Simulation summary

| Formula | Symmetry | Functional | Sr 4d partial density of states at the Fermi level per eV per Sr atom | Co 3d partial density of states at the Fermi level per eV per Co atom | As 4s partial density of states at the Fermi level per eV per As atom | As 4p partial density of states at the Fermi level per eV per As atom | P 3p partial density of states at the Fermi level per eV per P atom |
|---|---|---|---|---|---|---|---|
| SrCo2AsP | I4mm | r²SCAN | 0.32 | 0.66 | 0.024 | 0.32 | 0.31 |